Computed values

1. WYN3(100) slab (space group Ama2, no. 40), terminated by WYN3 over WYN3, from the bulk band edges: HSE ionization potential 5.22 eV
2. Ba5CaTe6 (space group C2/m), (10-1) surface, ending in Te over Ba5CaTe4, from the bulk band edges: HSE ionization potential 4.76 eV